DFT results

tetragonal CsRbNa2S2 (#99), neutral sulfur vacancy defect (site 1 of 2), 48-atom simulation cell, with respect to the elemental phases by PET-OMat-S (machine-learned potential) -> defect formation energy 3.87 eV